Relaxed structures from a DFT study of Si on In's site next to Si on In's site in In2O3 (Ia-3)

They can include metastable forms and reference structures, such as a clean host or a free molecule. Learned potentials proposed many of the starting structures, and made any amorphous part.

A periodic cell (In62O96Si2, charge +2), relaxed in HSE06:
160
Lattice="-10.1395 0 10.1395 -10.1395 0 -10.1395 0 -10.1395 -10.1395" pbc="T T T"
In -10.461 -10.084 -17.72
O -8.927 -9.008 -16.74
O -11.723 -8.911 -16.277
In -10.129 -7.579 -15.526
In -7.612 -9.822 -15.236
O -13.661 -8.938 -14.069
O -8.964 -8.578 -14.002
O -11.246 -6.598 -13.996
O -6.165 -9.242 -13.651
In -14.879 -10.134 -12.668
Si -5.084 -10.122 -12.726
In -12.671 -7.592 -12.667
In -7.598 -7.598 -12.667
In -10.496 -5.035 -12.654
O -4.389 -8.94 -11.792
O -11.312 -9.015 -11.722
O -8.933 -6.179 -11.699
O -6.148 -6.671 -11.352
O -14.09 -8.568 -11.323
O -11.705 -6.231 -11.252
O -11.264 -3.454 -11.319
O -8.531 -8.943 -11.248
In -10.136 -7.591 -10.488
In -12.673 -9.801 -10.142
In -7.579 -5.437 -10.127
In -12.672 -4.691 -10.14
In -5.009 -7.757 -9.959
In -15.209 -7.592 -9.798
In -10.116 -2.528 -9.796
O -3.593 -9.307 -9.137
O -3.532 -6.402 -9.095
O -11.74 -0.986 -9.113
O -6.503 -8.975 -9.022
O -16.797 -8.937 -9.04
O -11.259 -8.578 -8.978
O -13.631 -6.245 -9.046
O -8.57 -3.892 -9.032
O -9.01 -6.656 -8.936
O -14.082 -3.485 -8.93
O -0.934 -8.438 -8.743
O -14.019 -9.031 -8.555
O -16.385 -6.177 -8.581
O -6.242 -6.237 -8.608
O -11.325 -3.864 -8.57
O -8.976 -1.125 -8.576
In -15.556 -10.132 -7.601
In -10.47 -10.134 -7.62
In -17.74 -7.584 -7.6
In -12.66 -7.582 -7.627
In -7.56 -7.604 -7.598
In -2.444 -7.561 -7.63
In -14.862 -5.054 -7.606
In -9.793 -5.071 -7.61
In -4.752 -5.117 -7.614
In -7.61 -2.552 -7.622
In -12.679 -2.515 -7.587
O -14 -1.055 -6.678
O -8.895 -9.03 -6.636
O -11.33 -6.159 -6.639
O -1.187 -6.126 -6.592
O -16.411 -3.953 -6.635
O -6.276 -3.971 -6.638
O -11.647 -8.931 -6.259
O -6.118 -8.607 -6.291
O -3.925 -6.661 -6.307
O -14.086 -6.594 -6.293
O -9.032 -3.505 -6.271
O -11.259 -1.536 -6.298
O -16.328 -8.577 -6.249
O -18.708 -6.26 -6.171
O -8.566 -6.278 -6.185
O -13.642 -3.844 -6.167
O -6.654 -1.204 -6.215
O -3.544 -3.858 -6.142
In -10.136 -7.604 -5.419
In -15.214 -2.542 -5.407
In -5.118 -2.513 -5.412
In -7.608 -9.813 -5.066
In -12.679 -5.433 -5.054
In -17.747 -4.738 -5.063
In -7.611 -4.736 -5.08
In -12.673 -0.321 -5.051
In -2.536 -5.378 -5.047
In -15.176 -7.591 -4.767
In -5.063 -7.605 -4.732
In -10.15 -2.55 -4.741
O -13.534 -8.764 -4.17
O -16.763 -6.332 -3.959
O -6.634 -6.254 -3.953
O -11.7 -3.894 -3.957
O -8.568 -1.208 -3.955
O -11.274 -6.696 -3.852
O -1.632 -3.781 -3.908
O -16.335 -3.531 -3.875
O -6.147 -3.467 -3.875
O -14.093 -1.562 -3.89
O -9.079 -8.605 -3.843
O -6.301 -9.014 -3.499
O -14.017 -6.184 -3.469
O -3.876 -6.172 -3.51
O -19.104 -3.958 -3.508
O -8.936 -3.977 -3.512
O -11.322 -1.132 -3.506
O -4.225 -1.115 -3.494
In -10.498 -5.126 -2.56
In -7.608 -2.547 -2.562
In -12.774 -7.737 -2.529
In -7.65 -7.592 -2.537
In -15.543 -5.074 -2.534
In -5.404 -5.057 -2.537
In -17.744 -2.55 -2.536
In -12.672 -2.551 -2.536
In -2.555 -2.399 -2.455
In -9.782 -0.002 -2.539
O -3.881 -3.861 -1.589
O -16.42 -1.111 -1.562
O -6.093 -0.955 -1.643
O -8.98 -6.198 -1.54
O -14.005 -3.959 -1.55
O -6.206 -6.615 -1.204
O -11.244 -3.569 -1.198
O -19.159 -1.573 -1.198
O -8.954 -1.564 -1.196
O -11.752 -9.327 -1.121
O -8.738 -8.954 -1.107
O -11.771 -6.41 -1.142
O -16.765 -3.893 -1.116
O -6.62 -3.812 -1.128
O -13.644 -1.201 -1.121
O -3.341 -1.211 -0.802
In -15.204 -2.545 -0.332
In -5.043 -2.507 -0.328
In -10.184 -7.595 -0.245
In -7.6 -5.386 -0.004
In -12.686 -4.78 -0.012
In -17.76 -0.335 0.002
In -7.6 -0.328 0.013
Si -2.536 -0.021 0.014
In -10.147 -2.549 0.33
O -8.577 -3.849 1.105
O -6.217 -1.576 1.148
O -11.718 -1.219 1.125
O -8.979 -6.578 1.201
O -14.097 -3.564 1.216
O -16.318 -1.562 1.197
O -11.355 -3.987 1.554
O -8.948 -1.102 1.553
In -9.789 -5.058 2.54
In -7.623 -2.54 2.541
In -5.4 -0.051 2.503
In -12.677 -2.561 2.56
O -14.035 -1.124 3.63
O -9.037 -3.497 3.879
O -11.285 -1.55 3.9
O -6.628 -1.207 3.943
In -12.676 -0.239 5.056
In -10.167 -2.536 5.411
O -8.613 -1.207 6.19
O -11.411 -1.025 6.656
In -9.827 -0.038 7.635

A periodic cell (In62O96Si2, charge +2), relaxed in DD-r2SCAN (23.2% exact exchange):
160
Lattice="-10.079 0 10.079 -10.079 0 -10.079 0 -10.079 -10.079" pbc="T T T"
In -10.396 -10.025 -17.611
O -8.872 -8.953 -16.642
O -11.653 -8.855 -16.177
In -10.069 -7.531 -15.434
In -7.568 -9.76 -15.145
O -13.577 -8.88 -13.986
O -8.915 -8.523 -13.917
O -11.175 -6.555 -13.909
O -6.133 -9.18 -13.566
In -14.79 -10.07 -12.59
In -9.724 -10.078 -12.601
Si -5.059 -10.06 -12.649
In -12.595 -7.544 -12.59
In -7.552 -7.549 -12.593
In -10.432 -5.001 -12.577
O -11.246 -8.961 -11.651
O -4.363 -8.885 -11.718
O -8.877 -6.135 -11.63
O -14.008 -8.513 -11.256
O -6.108 -6.626 -11.288
O -11.197 -3.428 -11.254
O -8.479 -8.883 -11.178
O -11.634 -6.193 -11.18
In -10.074 -7.542 -10.425
In -12.597 -9.739 -10.08
In -7.532 -5.4 -10.067
In -12.596 -4.661 -10.079
In -4.977 -7.702 -9.9
In -15.118 -7.544 -9.737
In -10.055 -2.511 -9.737
O -3.572 -9.252 -9.076
O -11.669 -0.986 -9.058
O -16.696 -8.878 -8.986
O -6.465 -8.915 -8.973
O -3.509 -6.362 -9.041
O -13.55 -6.206 -8.993
O -8.517 -3.863 -8.98
O -11.188 -8.522 -8.921
O -8.956 -6.614 -8.881
O -13.998 -3.459 -8.874
O -0.931 -8.392 -8.693
O -6.204 -6.194 -8.557
O -13.932 -8.976 -8.502
O -16.29 -6.133 -8.528
O -11.257 -3.843 -8.517
O -8.917 -1.114 -8.522
In -15.462 -10.069 -7.554
In -10.407 -10.07 -7.572
In -7.513 -7.558 -7.553
In -17.634 -7.535 -7.554
In -12.584 -7.534 -7.579
In -2.435 -7.521 -7.583
In -4.722 -5.082 -7.565
In -14.773 -5.019 -7.56
In -9.733 -5.038 -7.564
In -7.561 -2.534 -7.574
In -12.6 -2.498 -7.54
O -8.84 -8.976 -6.596
O -11.264 -6.116 -6.596
O -1.184 -6.088 -6.555
O -16.314 -3.927 -6.595
O -6.237 -3.945 -6.594
O -13.91 -1.042 -6.636
O -6.077 -8.552 -6.256
O -14.005 -6.552 -6.256
O -3.904 -6.62 -6.269
O -11.185 -1.527 -6.259
O -11.578 -8.872 -6.217
O -16.229 -8.522 -6.213
O -8.978 -3.482 -6.233
O -6.612 -1.196 -6.17
O -18.596 -6.22 -6.131
O -8.512 -6.24 -6.145
O -13.558 -3.817 -6.126
O -3.521 -3.829 -6.101
In -10.074 -7.555 -5.384
In -15.122 -2.521 -5.374
In -5.081 -2.491 -5.369
In -7.562 -9.752 -5.034
In -12.604 -5.397 -5.022
In -2.52 -5.345 -5.018
In -17.641 -4.705 -5.032
In -7.563 -4.705 -5.048
In -12.595 -0.318 -5.018
In -5.033 -7.557 -4.702
In -15.087 -7.54 -4.737
In -10.088 -2.533 -4.71
O -13.457 -8.71 -4.144
O -16.665 -6.288 -3.938
O -6.595 -6.218 -3.93
O -11.629 -3.867 -3.934
O -1.624 -3.755 -3.887
O -14.01 -1.55 -3.862
O -8.515 -1.2 -3.932
O -9.029 -8.55 -3.815
O -11.206 -6.657 -3.824
O -16.235 -3.501 -3.849
O -6.107 -3.446 -3.845
O -6.264 -8.961 -3.477
O -3.851 -6.13 -3.487
O -8.88 -3.953 -3.487
O -18.988 -3.931 -3.486
O -11.255 -1.12 -3.482
O -4.207 -1.11 -3.479
O -13.932 -6.142 -3.445
In -12.696 -7.688 -2.511
In -7.604 -7.547 -2.518
In -10.436 -5.093 -2.542
In -15.45 -5.036 -2.52
In -5.371 -5.028 -2.518
In -17.64 -2.527 -2.52
In -12.595 -2.533 -2.519
In -7.562 -2.53 -2.542
In -2.544 -2.386 -2.446
O -3.857 -3.84 -1.578
O -16.324 -1.097 -1.551
O -6.062 -0.948 -1.632
O -8.925 -6.155 -1.529
O -13.92 -3.935 -1.54
O -6.167 -6.575 -1.196
O -11.173 -3.544 -1.191
O -19.05 -1.558 -1.191
O -8.903 -1.551 -1.188
O -11.677 -9.272 -1.117
O -8.683 -8.895 -1.095
O -11.703 -6.369 -1.131
O -16.666 -3.861 -1.106
O -6.582 -3.787 -1.114
O -13.561 -1.192 -1.11
O -3.324 -1.202 -0.798
In -15.113 -2.525 -0.329
In -5.015 -2.492 -0.323
In -10.123 -7.546 -0.243
In -7.556 -5.35 -0.002
In -12.609 -4.749 -0.01
In -17.654 -0.328 0.003
In -7.554 -0.322 0.015
Si -2.519 -0.023 0.016
In -10.086 -2.53 0.329
O -8.526 -3.82 1.098
O -6.174 -1.561 1.147
O -11.647 -1.209 1.116
O -8.93 -6.537 1.197
O -14.016 -3.538 1.211
O -16.217 -1.549 1.194
O -11.289 -3.961 1.546
O -8.891 -1.089 1.545
In -9.732 -5.024 2.527
In -12.602 -2.541 2.545
In -7.576 -2.519 2.527
In -5.359 -0.041 2.485
O -13.949 -1.111 3.606
O -8.985 -3.47 3.856
O -11.214 -1.537 3.874
O -6.585 -1.195 3.922
In -12.6 -0.235 5.025
In -10.107 -2.515 5.38
O -8.563 -1.195 6.154
O -11.348 -1.013 6.617
In -9.777 -0.03 7.595
